Computed values

| Compound | Symmetry | System | Theory | Remark | Result |
|---|---|---|---|---|---|
| Mg2SiO4 | Cmc2_1 | substitutional C on the O site (C_O) (site 1 of 4), 1/24 substitution | DD-r²SCANH | - | calculated E_LUMO − E_HOMO 4.638 eV |
| Pt4Ni5 | I4/mmm | (100) surface, 7.8 Å film | DFT-r2SCAN | - | surface energy σ 2.2 J/m2 |
| Al3AuY3Si2 | P-62m | - | SevenNet-l3i5 (machine-learned potential) | - | formation enthalpy -0.8 eV/atom |
| Al2CoHf | P4/mmm | substitutional Ti on the Hf site (Ti_Hf), 1/8 substitution | DFT-PBEsol | - | electronic density of states near the Fermi level (within about 0.4 eV) 0.667 states/eV per atom; DOS spin polarization near EF -0.73 %; largest atomic spin magnetic moment 0.283 μ_B |
| Nb2Sr2O7 | C2/m | - | DFT-r2SCAN | doubtful | electron effective mass 2.23 m₀ |
| Sn6AuPd8(11-20) slab | R-3 | 7.8-Å-thick slab | HSE12s | doubtful: it includes the strain energy of another functional's geometry | surface energy σ 1.1 J/m2 |
| TiSi2 | C2/c | Pd substituting for Si (12-fold site), 1 in 20 | DFT-PBEsol | - | electronic density of states near the Fermi level (within about 0.4 eV) 0.363 states/eV per atom |
| ScAsTe | P4/nmm | neutral As on the Sc site (As_Sc), 24-atom host supercell, chemical potentials taken from the elemental phases | optB88-vdW | doubtful: it includes the strain energy of another functional's geometry | E_form 4.5 eV |
| ordered WSe0.5Te1.5 | Cm | atomically thin sheet, 2 monolayers | r²SCAN+rVV10 | doubtful | conduction band minimum below the vacuum level 3.6 eV |
| VTi2O4(100) slab | Fdd2 | 7.1-Å-thick slab | SevenNet-l3i5 (machine-learned potential) | - | surface energy σ 1.1 J/m2 |
| Ba3SiO5 | I4/mcm | substitutional Ir on the Si site (Ir_Si), 1/4 substitution | DFT-r2SCAN | - | M_tot per cell 1 μ_B; largest atomic spin magnetic moment 0.412 μ_B |
| Co5Ta4(100) slab | I4/mmm | 8.0-Å-thick slab | MVS | - | calculated bandgap energy 0.0 eV |
| rock-salt YN | - | substitutional Ca on the Y site (Ca_Y), 1/16 substitution | DFT-r2SCAN | - | cell length a 4.900 Å; average distance from the dopant site to its 6 nearest neighbors 2.514 Å; lattice volume change on a per-atom basis 0.221 % |
| WGaInO6 | P-42_1m | substitutional Zn on the Ga site (Zn_Ga), 1/4 substitution | DFT-r2SCAN | - | calculated width of the largest electronic gap close to EF 2.084 eV; calculated E_LUMO − E_HOMO 0.000 eV |
| CuSn3O4 | - | substitutional F on the O site (F_O) (next to 4 Sn) in a sheet, 1/16 substitution | r²SCAN+rVV10 | doubtful: it includes the strain energy of another functional's geometry | ΔE_sub -1.0 eV |
| rutile VO2(110) slab | P4_2/mnm | 9.6-Å-thick slab | DFT-PBEsol | - | electronic density of states near the Fermi level (within about 0.2 eV) 0.381 states/eV per atom; DOS spin polarization near EF 80.10 %; largest atomic spin magnetic moment 1.268 μ_B |
| TiSiC2 | P-4m2 | - | DFT-r2SCAN | - | calculated bandgap energy 0.5 eV |
| In3Zr3Sc(0001) slab | P6_3/m | 4.9-Å-thick slab | DFT-r2SCAN | - | electron work function 4.1 eV |
| Ce2Si7 | Cmmm | - | DFT-PBEsol | - | electronic density of states near the Fermi level (within about 0.4 eV) 1.006 states/eV per atom |
| ZrPd2Au | I4/mmm | (100) surface, 6.0 Å film | r²SCAN+SOC | - | calculated bandgap energy 0.0 eV |
| ordered PbS0.9Se0.1 | C2/m | neutral S vacancy (V_S) (site 3 of 5), 40-atom host supercell, chemical potentials taken from the elemental phases | r²SCAN+SOC | doubtful: it includes the strain energy of another functional's geometry | E_form 2.2 eV |
| RuB2 | - | (100) surface slab, ca. 10 Å thick, outermost ruthenium exchanged for iron | DFT-HSE06 | - | electron work function 5.0 eV |
| InSc6YN8 | R3m | neutral In on the Sc site (In_Sc) (site 3 of 6), 48-atom host supercell, chemical potentials taken from the elemental phases | DFT-PBEsol | - | E_form 4.7 eV |
| Nb4WC2N3 | P-6m2 | Mo substituting for W, 1 in 4 | DFT-PBEsol | - | electronic density of states near the Fermi level (within about 0.4 eV) 0.344 states/eV per atom |